{"formula": "trigonal WNb2AlC2", "sg": "P3m1, No. 156", "xc": "TM", "electronic DOS in a window of about ±0.4 eV centered on the Fermi energy [states/eV per atom]": 0.424}
{"formula": "monoclinic IrRu", "sg": "C2/m, No. 12", "xc": "HSE", "electronic DOS in a window of about ±0.4 eV centered on the Fermi energy [states/eV per atom]": 0.729, "maximum phonon frequency at Γ (simulation cell) [cm⁻¹]": 233.7, "ΔE_mix vs. P63/mmc Ru and P63/mmc Ir [meV atom⁻¹]": -87.99}
{"formula": "SrAu2AgAl2", "sg": "C2/m", "xc": "AM05", "electronic DOS in a window of about ±0.4 eV centered on the Fermi energy [states/eV per atom]": 0.355}
{"formula": "MgPd2Ag", "sg": "C2/m", "xc": "LDA", "electronic DOS in a window of about ±0.4 eV centered on the Fermi energy [states/eV per atom]": 0.343}
{"formula": "orthorhombic HfRuSi", "sg": "Pnma, No. 62", "xc": "r²SCAN", "remark": "doubtful: the average over energy may be far from the value at the Fermi level itself, and can even change the other way", "electronic DOS in a window of about ±0.4 eV centered on the Fermi energy [states/eV per atom]": 0.356}
{"formula": "Si10GeC", "sg": "Cm", "xc": "r2SCAN+SOC", "electronic DOS in a window of about ±0.4 eV centered on the Fermi energy [states/eV per atom]": 0.051}
{"formula": "HfPt4Se9Te", "sg": "P3m1", "case": "+2.4% biaxial strain in the (0001) plane, other dimensions held", "xc": "r2SCAN+D3(BJ)", "electronic DOS in a window of about ±0.4 eV centered on the Fermi energy [states/eV per atom]": 0.221, "energy difference ΔE with respect to the unstrained lattice [meV atom⁻¹]": 15.57, "mean in-plane stress (negative in compression) [GPa]": 4.341}
{"formula": "monoclinic VAg4", "sg": "C2/m, No. 12", "xc": "GGA-PBEsol", "electronic DOS in a window of about ±0.4 eV centered on the Fermi energy [states/eV per atom]": 0.735, "modulus of rigidity (Hill average) [GPa]": 44.28, "E_Hill [GPa]": 118.3, "maximum phonon frequency at Γ (simulation cell) [cm⁻¹]": 205.0, "largest atomic spin magnetic moment [μB]": 2.407, "VRH Poisson's ratio": 0.336}
{"formula": "tetragonal Ba5CaGa2O2", "sg": "I4/mmm, No. 139", "xc": "HSE", "electronic DOS in a window of about ±0.4 eV centered on the Fermi energy [states/eV per atom]": 0.511, "modulus of rigidity (Hill average) [GPa]": 21.39, "E_Hill [GPa]": 53.18, "maximum phonon frequency at Γ (simulation cell) [cm⁻¹]": 371.7, "VRH Poisson's ratio": 0.243, "polycrystalline P-wave velocity [km/s]": 3.598}
{"formula": "tetragonal CuPtCd4", "sg": "P4/mmm, No. 123", "xc": "HSE", "electronic DOS in a window of about ±0.4 eV centered on the Fermi energy [states/eV per atom]": 0.350, "maximum phonon frequency at Γ (simulation cell) [cm⁻¹]": 156.6}
{"formula": "Zr8Sn3Ge", "sg": "I4mm", "xc": "HSE", "electronic DOS in a window of about ±0.4 eV centered on the Fermi energy [states/eV per atom]": 0.630, "ΔH_mix relative to Zr2Ge (P4/nmm) and Zr2Sn (P4/nmm) [meV atom⁻¹]": 15.62}
{"formula": "monoclinic NbWO4", "sg": "Pm, No. 6", "xc": "HISS", "electronic DOS in a window of about ±0.4 eV centered on the Fermi energy [states/eV per atom]": 0.242}
{"formula": "Ni3Sn-type Ti3In", "xc": "MS-PBEl", "electronic DOS in a window of about ±0.4 eV centered on the Fermi energy [states/eV per atom]": 1.187}
{"formula": "monoclinic Ta2Nb4Mo3W3", "sg": "Cm, No. 8", "xc": "r²SCAN", "electronic DOS in a window of about ±0.4 eV centered on the Fermi energy [states/eV per atom]": 0.731, "maximum phonon frequency at Γ (simulation cell) [cm⁻¹]": 268.2, "ΔH_mix relative to TaNb2Mo3 (P2/m) and TaNb2W3 (P2/m) [meV atom⁻¹]": -0.629}
{"formula": "hexagonal titanium(II) sulfide (TiS)", "sg": "P6_3/mmc, No. 194", "xc": "WC", "electronic DOS in a window of about ±0.4 eV centered on the Fermi energy [states/eV per atom]": 0.630}
{"formula": "Ta6C5", "sg": "C2/m", "case": "-2% biaxial strain in the (001) plane", "xc": "HSE", "electronic DOS in a window of about ±0.4 eV centered on the Fermi energy [states/eV per atom]": 0.258, "energy difference ΔE with respect to the unstrained lattice [meV atom⁻¹]": 17.37, "mean in-plane stress (negative in compression) [GPa]": -12.05}